Computed values

Ge3Sn3C2 [R3m] by BEEF-vdW => enthalpy of formation 0.46 eV per atom
LaSeCl [F4̄3m] by r2SCAN => average electron effective mass 2.71 mₑ
Al₃P₂As [Imm2] by PBEsol => ε_s 10.9
Zr₂Ta₂Au [I4/mmm] by r2SCAN => resistivity ρ at 300 K 39.6 μΩ cm
InGa3Al2Sb6 [Cm] by AM05 (remark: doubtful: it includes the strain energy of another functional's geometry) => enthalpy of mixing ΔH_mix from the Cm end members Ga₂AlSb₃ and In₂AlSb₃ 5.704 meV/atom
Ba₂SiGeO₆ [P2₁] by G0W0+BSE => E_b (lowest direct exciton) 0.795 eV, lowest bright exciton energy 5.902 eV, BSE refractive index at 589 nm 1.774
Pb₅ZnSe₂Te₄ [P3m1] by PBEsol => enthalpy of formation -0.22 eV per atom
AuIn₃As₂Te₂ [P4̄m2] by r2SCAN+D4+SOC => computed energy gap 0.00 eV
Cd₆ZrO₈ [Fm3̄m] by r2SCAN => lowest zone-center optical phonon frequency (negative if imaginary) 55.76 cm-1, refractive index difference n_e − n_o 0.000
AgAlCl3Br [P1] by PBEsol => Hill shear modulus 3.20 GPa, isotropic Young's modulus in the Voigt–Reuss–Hill (VRH) scheme 8.14 GPa, Poisson's ratio from the Hill-averaged bulk and shear moduli 0.272, longitudinal sound speed in the polycrystalline material 1.831 km s⁻¹, polycrystalline shear wave velocity 1.024 km s⁻¹
La₃RhAl₃Sn₂ [P6̄2m] by r2SCAN => resistivity ρ at 300 K 59.4 μΩ cm
CsKRb₂Mg₄Bi₄ [I4mm] by HSE06 => cell volume per atom 36.4 Å³/atom
Cu₂In [Cmcm], at 4 gigapascals by PET-MAD-S 1.6 (machine-learned potential) (remark: without LO-TO splitting) => highest phonon wavenumber at q = 0 (without LO–TO splitting) 220 cm-1
3R-ScCuO₂, -3.6% axial strain in the [0001] direction by PET-MAD-S 1.6 (machine-learned potential) => lattice thermal conductivity (κ_xx + κ_yy + κ_zz)/3 at 300 K 16.73 W/m-K, basal-plane (⊥ c) lattice thermal conductivity at T = 300 K 16.47 W/m-K, lattice thermal conductivity κ_L along c at 300 K 17.25 W/m-K, average lattice thermal conductivity of the isotopically pure crystal at 300 K 16.98 W/m-K
InGaTe₂ [P4/mmm], at 1.5 gigapascals by r2SCAN => resistivity ρ at 300 K 26.7 μΩ cm
Hf2Ru [P4/mmm], on the lattice of Ta2Ru by HSE06 => lowest zone-center optical phonon frequency (negative if imaginary) 76.41 cm-1
BeZn₃S₂Se₂ [Amm2] by HSE06 => computed energy gap 3.19 eV
layered LiMoO₂ [R3̄m] by SOGGA11 => cell volume per atom 8.5 Å³/atom
FrScTe2 [P63/mmc] by HSE06 => unit-cell parameter a 4.358 Å, unit-cell edge length c 17.88 Å, calculated density 5.907 g/cm³, mean nearest-neighbour (NN) spacing 3.187 Å
ReFeNi [P3m1] by HLE17 (remark: not the ground state) => magnetic moment per atom 0.93 Bohr magnetons per atom
Sr₃SSe₂ [Immm] by PBEsol+D3(BJ) => bulk modulus K 53 GPa
NbZr₃C₂N₂ [Cmmm] by PBEsol => enthalpy of formation -1.36 eV per atom
B₃N₂P [I4̄m2] by MGGAC => average electron effective mass 0.45 mₑ
SnGeP₂ [I4̄2d] by SevenNet-l3i5 (machine-learned potential) (remark: doubtful: it relaxed to a cell whose proportions differ from the given one's by over 8%) => enthalpy of formation 0.11 eV per atom